Calculated properties

hexagonal Lu2O2S [P63/mmc] | r²SCAN | density: 8.93 g/cm³ | energy above competing phases: -92 meV/atom | cohesive energy: 6.91 eV/atom; vs experiment: Lu2O2S (hexagonal, P-3m1): density = 9.02 g/cm³
tetragonal Ca2Na2O10Ta3 [I4/mmm] | r²SCAN | density: 6.21 g/cm³ | energy above competing phases: 71 meV/atom | cohesive energy: 6.42 eV/atom | states at Fermi level: 0.09 per eV per atom
Na4BaO3 [P-31m] | r²SCAN | density: 3.63 g/cm³ | cohesive energy: 3.51 eV/atom
rhombohedral F6GeZn [R-3] | r²SCAN | density: 4.44 g/cm³ | energy above competing phases: -102 meV/atom | cohesive energy: 3.98 eV/atom
EuSi2S2 [P-3m1] | r²SCAN | density: 3.81 g/cm³ | cohesive energy: 4.59 eV/atom | states at Fermi level: 0.417 per eV per atom
GeS2 [P42/nmc] | r2SCAN+rVV10 | density: 3.42 g/cm³ | energy above competing phases: 26 meV/atom | cohesive energy: 3.78 eV/atom; vs experiment: GeS2 (orthorhombic, Fdd2): density = 2.94 g/cm³ (287 K); GeS2 (phase not stated): cohesive energy = 3.63 eV per atom (heats of formation)
rosiaite-type O6PbSb2 | r2SCAN+rVV10 | density: 6.95 g/cm³ | energy above competing phases: -64 meV/atom | cohesive energy: 4.47 eV/atom
La2CuGaSi [Cmcm] | r²SCAN | density: 6.11 g/cm³ | cohesive energy: 4.51 eV/atom | states at Fermi level: 0.539 per eV per atom
monoclinic Ca3In2O6 [C2] | r²SCAN | density: 4.80 g/cm³ | cohesive energy: 5.11 eV/atom
tetragonal CoZr2 [I4/mcm] | r²SCAN | density: 7.25 g/cm³ | states at Fermi level: 0.88 per eV per atom
RhTeCl [P-3m1] | r2SCAN+rVV10 | density: 6.32 g/cm³ | cohesive energy: 3.90 eV/atom
MgGeAs2 [I-42d] | r²SCAN | density: 4.15 g/cm³ | energy above competing phases: 8 meV/atom | cohesive energy: 3.19 eV/atom
trigonal CdCl2 [P-3m1] | r2SCAN+D4 | density: 4.04 g/cm³; vs experiment: CdCl2 (rhombohedral, R-3m): density = 4.08 g/cm³ (298 K)
cubic AcPt3S4 [Pm-3n] | r2SCAN+rVV10 | density: 10.02 g/cm³ | energy above competing phases: 70 meV/atom | cohesive energy: 5.37 eV/atom | states at Fermi level: 0.44 per eV per atom
hexagonal Cu2SnZr [P63/mmc] | r²SCAN | density: 8.31 g/cm³ | energy above competing phases: 15 meV/atom | cohesive energy: 4.48 eV/atom | states at Fermi level: 0.17 per eV per atom
rhombohedral BrSeW [R3m] | r2SCAN+rVV10 | density: 8.82 g/cm³ | energy above competing phases: 153 meV/atom | cohesive energy: 4.62 eV/atom
orthorhombic AcB2Ru2 [Fddd] | r²SCAN | density: 9.52 g/cm³ | energy above competing phases: -54 meV/atom | cohesive energy: 6.22 eV/atom | states at Fermi level: 0.42 per eV per atom
hexagonal CaCu3La2Si3 [P-6m2] | r²SCAN | density: 5.20 g/cm³ | cohesive energy: 4.55 eV/atom | states at Fermi level: 0.422 per eV per atom
BaRu2GeAs [I4mm] | r²SCAN | density: 7.63 g/cm³ | energy above competing phases: 15 meV/atom | cohesive energy: 4.94 eV/atom | states at Fermi level: 0.44 per eV per atom
rhombohedral K2La3Na3O7 [R3m] | r²SCAN | density: 4.36 g/cm³ | cohesive energy: 4.96 eV/atom
tetragonal Nd2NiSb2 [P-4m2] | r²SCAN | density: 7.33 g/cm³ | energy above competing phases: 19 meV/atom | states at Fermi level: 0.16 per eV per atom
monoclinic HgO7SSe [P21] | r²SCAN | density: 4.40 g/cm³ | energy above competing phases: 62 meV/atom | cohesive energy: 3.42 eV/atom
tetragonal Ba3O5SSc2 [P4/mmm] | r²SCAN | density: 5.19 g/cm³ | cohesive energy: 6.11 eV/atom
tetragonal ordered Ba0.75Sr0.25Al2 [P4/mmm] | r²SCAN | density: 3.40 g/cm³ | cohesive energy: 3.29 eV/atom | states at Fermi level: 0.35 per eV per atom
monoclinic Rh3SbTe3 [Cm] | r²SCAN | density: 8.86 g/cm³ | energy above competing phases: 46 meV/atom | cohesive energy: 4.09 eV/atom | states at Fermi level: 0.47 per eV per atom
trigonal Cu2P2Sc [P-3m1] | r²SCAN | density: 5.05 g/cm³ | energy above competing phases: -20 meV/atom | cohesive energy: 4.49 eV/atom | states at Fermi level: 0.41 per eV per atom
monoclinic CoFe2Se4 [C2/m] | r²SCAN | density: 5.80 g/cm³ | cohesive energy: 3.75 eV/atom | states at Fermi level: 0.37 per eV per atom
LuOsSi [Pnma] | r²SCAN | density: 12.72 g/cm³ | energy above competing phases: 2 meV/atom | cohesive energy: 6.44 eV/atom | states at Fermi level: 0.82 per eV per atom
tetragonal Br2FRb [P4/mmm] | r²SCAN | density: 3.66 g/cm³ | energy above competing phases: -4 meV/atom
monoclinic Al2CaO6Th [P21/m] | r²SCAN | density: 6.67 g/cm³ | cohesive energy: 6.78 eV/atom
tetragonal ordered Hf0.5Ti0.5N [I41/amd] | r²SCAN | density: 9.91 g/cm³ | energy above competing phases: 39 meV/atom | cohesive energy: 7.05 eV/atom | states at Fermi level: 0.38 per eV per atom
RbBaInTe3 [Cmcm] | r2SCAN+rVV10 | density: 4.80 g/cm³ | energy above competing phases: 59 meV/atom | cohesive energy: 3.44 eV/atom